{"compound": "Au3Sb2", "system": "(0001) slab, ~8 Å thick, outermost Au replaced by Pt", "method": "PBEsol+SOC", "DOS near E_F (about ±0.2 eV) [states/eV per atom]": 0.549}
{"compound": "PtCoFe2La2B4", "space_group": "No. 21", "method": "DFT (PBEsol)", "remark": "doubtful: it relaxed to a cell whose proportions differ from the given one's by over 8%", "longitudinal sound speed in the polycrystalline material [km s⁻¹]": 5.503, "transverse elastic wave velocity in the polycrystal [km s⁻¹]": 3.157, "Debye temperature from elastic wave velocities [K]": 436.4}
{"compound": "Cr5V3", "space_group": "No. 123", "system": "(110) surface plane, thickness t = 8.1 Å", "method": "PET-OMat-S (machine-learned potential)", "surface formation energy [J/m2]": 3.0}
{"compound": "IrPbNaH6", "space_group": "No. 216", "system": "(110) surface plane, thickness t = 7.8 Å", "method": "HISS", "E_vac − E_CBM [eV]": 2.6}
{"compound": "Ba6O5F", "space_group": "C2/m", "system": "Se substituting for O (site 2 of 3), 1 in 15", "method": "DFT (r2SCAN)", "DOS near E_F (about ±0.4 eV) [states/eV per atom]": 0.193}
{"compound": "Ga2Ni4ZrHf3Sb2", "space_group": "No. 5", "method": "hybrid DFT (HSE06)", "computed band gap E_g [eV]": 0.6}
{"compound": "W2VGeSi5", "space_group": "No. 107", "system": "neutral Si-on-Ge antisite defect, 36-atom supercell, elemental reference states", "method": "OFR2", "remark": "doubtful: it includes the strain energy of another functional's geometry", "E_form [eV]": -0.5}
{"compound": "ZnCu2Au", "space_group": "No. 119", "system": "(100) surface plane, thickness t = 7.5 Å", "method": "optB88-vdW", "DOS near E_F (about ±0.2 eV) [states/eV per atom]": 0.297}